Calculated properties

formula	system	functional	result
AlN (wurtzite), Zn content 16.7% and Zr content 16.7% of cation sites	stress-free, one quasi-random Al32Zn8Zr8N48 cell, uniform polarization reversal through the layered hexagonal structure	r2SCAN+rVV10	VTS per cation 21.71 Å^3; c/a ratio at the saddle point 1.291; calculated bandgap energy (at the transition state) 0.84 eV
Pca2₁ Hf0.5Zr0.5O2 with 6.25% Y on cation sites and 3.12% F on anion sites	stress-free, one quasi-random Hf15Zr15Y2O62F2 cell	r2SCAN+rVV10	unit-cell volume per cation site 33.89 Å^3; mean polar off-site displacement of the anion sublattice from fluorite 0.285 Å